Computed values

Crystal  Symmetry  System  Method  Result
hcp copper  -  at a (0001) biaxial strain of +1.5%  SG4  density of states within about 0.4 eV of the Fermi level 0.326 states/eV per atom
FePtPdNi  I-4m2  neutral Fe-on-Ni antisite, 32-atom cell  r2SCAN  density of states within about 0.4 eV of the Fermi level 0.708 states/eV per atom; spin polarisation near the Fermi level -61.40 %; net spin moment of the cell 41.35 μB; largest spin moment on one atom 3.438 μB
ZrAuInSn  Pmmm  -  HISS  density of states within about 0.4 eV of the Fermi level 0.326 states/eV per atom
Mo2V2S7Se  P1, #1  Sb_S (site 1 of 7), substituted fraction x = 1/14  r2SCAN+D3(BJ)-ATM  density of states within about 0.4 eV of the Fermi level 0.508 states/eV per atom
Th2Al2C3  Pnnm, orthorhombic  Th-site Ba, 1-in-8 replacement  HSE06  density of states within about 0.4 eV of the Fermi level 0.189 states/eV per atom
Au7Cd3  C2/m, #12  -  WC  density of states within about 0.4 eV of the Fermi level 0.289 states/eV per atom
AgCu2I4  P-42m, #111  -  PBEsol  density of states within about 0.4 eV of the Fermi level 0.709 states/eV per atom
YCu3Al2  Cmmm, #65  La_Y, substituted fraction x = 1/6  PBEsol  density of states within about 0.4 eV of the Fermi level 0.408 states/eV per atom